First-principles data

single Au adatom on clean tetragonal W2N(001) (β-Mo2N structure), without surface reaction by DFT (PBEsol) (remark: the same calculation in r2SCAN+rVV10 missed its lab check; the surface is metastable, as it has a lower form) → adatom adsorption energy vs. free atom, sign chosen so that positive means bound 4.20 eV
alpha-CaF2, B_i defect by r2SCAN meta-GGA (remark: the spin is unsure; a lower state may be missing) → local magnetic moment on the B atom in charge state -1, within its PAW sphere 0.64 Bohr magnetons, local magnetic moment on the B atom in charge state -3, within its PAW sphere 0.65 Bohr magnetons
sigma-3 asymmetric tilt grain boundary (11 11 -1)/(115) with tilt axis [1-10] in fcc Rh by PBEsol + Landauer transport (remark: the same calculation in r2SCAN missed its lab check; may include another fault beside the boundary) → areal resistance 0.256 fΩ m², mean electron reflection probability for incidence from the (11 11 -1) grain 36.6 %, mean electron reflection probability for incidence from the (115) grain 38.1 %, Landauer–Büttiker conductance per unit area 1.458 ×10¹⁵ S/m²
bimolecular gas-phase abstraction step H + MoO2F2 → MoO2F + HF by ωB97M-V//ωB97X-D3(BJ) → κ_Eckart (highest TS, 100 °C) 1.4, κ_Eckart (highest TS, 200 °C) 1.2, κ_Eckart (highest TS, 300 °C) 1.2, κ_Eckart (highest TS, 400 °C) 1.1
titanium gold hydride Ti3AuH3 (Pm-3n, no. 223), DFT-r2SCAN optimised crystal structure by r2SCAN with spin–orbit coupling → ρ₀ × λ, isotropic constant electron mean free path 17.5 ×10⁻¹⁶ Ω m²
amorphous SiO2 with 4.1×10¹⁴ OH/cm², tricarbonyl(trimethylenemethane)ruthenium adsorbed on a full inhibitor layer of butanoic acid (bound by nPrCOOH + OH* → C4H7O2* + H2O; 3.4 per nm²), 1.45 nm² supercell by transition-state theory on rev-vdW-DF2//r2SCAN+rVV10 (remark: not checked against measurements; one patch of a glass that a learned potential made; the slab has a lower form; with estimated vibrations) → Arrhenius activation energy of molecular desorption at 250 °C 0.52 eV, log10 of the molecular desorption rate constant in s⁻¹ at 150 °C 11.3, log10 of the molecular desorption rate constant in s⁻¹ at 250 °C 12.5
Co(CH3C(O)CHC(CH2)O)* on Al/Co-terminated CoAl(110) by rev-vdW-DF2 → minimum Co(ads)-Co(surf) bond distance 2.25 Å, smallest bond length between Co of the adsorbate and Al of the surface 2.49 Å, smallest bond length between C of the adsorbate and Co of the surface 2.11 Å, smallest bond length between C of the adsorbate and Al of the surface 2.40 Å, smallest bond length between H of the adsorbate and Co of the surface 1.76 Å, smallest bond length between O of the adsorbate and Al of the surface 1.84 Å
TiN(111), with a full layer of O in the places of the next N, surface Ti atom (bonded to 6 N; 3.4 Å below the surface's top heavy atom; one of 12 alike) by RPBE ΔSCF on r2SCAN+rVV10 geometries (remark: its lab check passed, but had no case like this; an idealized termination; its calibration, in a metal, may not carry over) → Ti 2p3/2 XPS peak position on a Fermi-referenced binding-energy scale calibrated with one measured line 454.68 eV
the gas-phase dissociation Ti(NMe2)2⁻ → Ti(NMe2)⁻ + NMe2 by ωB97M-V//ωB97X-D3(BJ) (remark: not checked against measurements) → D(0 K) 3.08 eV
indium phosphide InP, Al_In defect, neutral charge state, defect density 1×10²⁰ cm⁻³ by r2SCAN + T-matrix and Boltzmann transport (remark: this method missed its lab check) → mean phonon-defect scattering rate τ⁻¹ at 0.5 THz from the force-constant perturbation VK alone 0.0053 ns⁻¹, mean phonon-defect scattering rate τ⁻¹ at 1 THz from the force-constant perturbation VK alone 0.14 ns⁻¹, mean phonon-defect scattering rate τ⁻¹ at 1.5 THz from the force-constant perturbation VK alone 2.0 ns⁻¹, mean phonon-defect scattering rate τ⁻¹ at 2 THz from the force-constant perturbation VK alone 16 ns⁻¹, mean phonon-defect scattering rate τ⁻¹ at 3 THz from the force-constant perturbation VK alone 42 ns⁻¹
clean Ge0.875Sn0.125(001)-2×1, strained to the lattice of Ge (−1.9%), reaction BH3(g) → BH2* + H* (dissociative adsorption) at the two atoms of one dimer (bare Ge and bare Ge), 2.56 nm² cell by r2SCAN+rVV10 (remark: this method missed its lab check on barriers; one random arrangement of the alloy) → ΔE‡ (from the adsorbed state) 0.14 eV, ΔETS with reactants at infinite separation as reference -1.33 eV
tantalum carbide TaC (Fm-3m, no. 225), Co diffusing by the vacancy mechanism, replacing tantalum, with a tantalum-site vacancy as its partner by RPBE on r2SCAN geometries (remark: the same calculation in r2SCAN missed its lab check) → Ea for diffusion at constant cv 3.96 eV